Calculations on the (100) surface of CaInN (P4/nmm) (10.9 Å film) with HSE (remark: doubtful) yield an E_vac − E_F of 3.02 eV.

With GGA-PBEsol, we obtain for a (100)-oriented TaCoNi2 surface (I-4m2) (9.1 Å thick film) an E_vac − E_F of 4.56 eV.